Simulation summary

## the reaction Al(CH3)2* + ScI3* → Al(CH3)2I* + ScI2* on Al/Sc-terminated Al3Sc(111)
harmonic transition-state theory on RPBE//rev-vdW-DF2 results
remark: the saddle is only one stage's, and another may be higher; the barrier may be too low, as DFT didn't follow the whole path; DFT didn't follow the whole path
log10 of the forward reaction rate per site in s⁻¹ at unit coverages and 200 °C: 3.8
log10 of the forward reaction rate per site in s⁻¹ at unit coverages and 300 °C: 5.6
log10 of the forward reaction rate per site in s⁻¹ at unit coverages and 400 °C: 6.6
base-10 logarithm of the per-site reverse rate constant in s⁻¹ at 300 °C and unit coverages: 13.1